DFT results

Within r2SCAN+rVV10//rev-vdW-DF2, H2 adsorbed on Ru(0001) precovered with 0.6 cymene per nm² (1.59 nm² cell, cymene: p-cymene) (remark: the same calculation in rev-vdW-DF2 missed its lab check on clean surfaces; it may split as it lands; the clean surface's cell may differ in width) is found to have a change in adsorption energy relative to the clean surface (positive = weaker binding) of 0.05 eV. HBr adsorbed on N-precovered Mo(110) with 8.0 N atoms per nm² (A = 1.12 nm²) was studied in rev-vdW-DF2 (remark: this method missed its lab check on clean surfaces; it binds differently on the clean surface), where its change in adsorption energy relative to the clean surface (positive = weaker binding) equals 0.23 eV.